Simulation summary

| Crystal | Space group | Case | Theory | Remark | Result |
|---|---|---|---|---|---|
| Fe3Ir3AsP2 | Pm, No. 6 | - | DFT-PBE | - | formation energy from the elements -0.2 eV atom⁻¹ |
| α-quartz GeO2 | P3121 | - | DFT-PBEsol | - | ΔE relative to P3221 0.00 meV per atom |
| Nb6AsP5 | C2, No. 5 | +3% uniaxial strain parallel to [100] | DFT-PBE | - | longest As–neighbour distance in the first coordination sphere 2.629 angstrom; mean transverse normal strain -0.663 % |
| δ-MoN | P63mc, No. 186 | under biaxial strain of -0.5% in the (0001) plane | DFT-PBE | - | relative change in the (0001) interplanar spacing 0.296 % |
| AgNbP2 | R-3m, No. 166 | - | DFT (LDA) | - | N(E) within ~0.2 eV of EF 0.375 states/eV per atom; mean Fermi speed 3.516 10⁵ m/s |
| RhAl | R-3m | - | DFT-r2SCAN | - | aggregate compressional wave velocity VP 6.112 km/s; transverse sound velocity vt of the polycrystalline aggregate 3.119 km/s; θD^el 432.9 K |
| Ag2HgGe | F-43m | - | DFT-PBEsol | without LO-TO splitting | top zone-centre optical mode 112 cm-1 |
| NiTaO4 | Cmmm, No. 65 | - | MACE-MPA-0 (machine-learned potential) | - | VRH shear modulus G 74.72 GPa; aggregate Young's modulus Y (VRH) 189.2 GPa; isotropic Poisson ratio (VRH) 0.266; aggregate compressional wave velocity VP 5.667 km/s; transverse sound velocity vt of the polycrystalline aggregate 3.200 km/s; θD^el 469.3 K |